Within r2SCAN+rVV10, ZrCr2Se8 (P-3m1) is found to have a theoretical VBM–CBM gap of 0.00 eV.